{"formula": "BP", "sg": "P63/mmc", "case": "sheet, 5 layers", "xc": "rev-vdW-DF2", "IP [eV]": 5.33}
{"formula": "monoclinic HfSnS₂Se₂", "sg": "Cm, monoclinic", "xc": "SevenNet-0 (machine-learned potential)", "remark": "doubtful: it includes the strain energy of another functional's geometry", "E_form [eV/atom]": -0.90}
{"formula": "hexagonal ZrMoN₂", "sg": "P6̄m2, hexagonal", "xc": "PBE", "average DOS within approximately ±0.2 eV of the Fermi level [states/eV per atom]": 0.506, "average electron speed at the Fermi level [10⁵ m/s]": 2.570, "polycrystalline shear modulus in the Voigt-Reuss-Hill approximation [GPa]": 129.0, "E_Hill [GPa]": 335.4, "elastic modulus C11 [GPa]": 460.9, "elastic modulus C12 [GPa]": 176.6}
{"formula": "GeSSe", "case": "neutral sulfur on the selenium site in a sheet, 36-atom host supercell", "xc": "PW91", "remark": "doubtful", "IP [eV]": 6.15}